We ran DFT (PBEsol) on SrPdIn in C2/m, #12 and found that its resistivity at 300 K is 24 μΩ cm.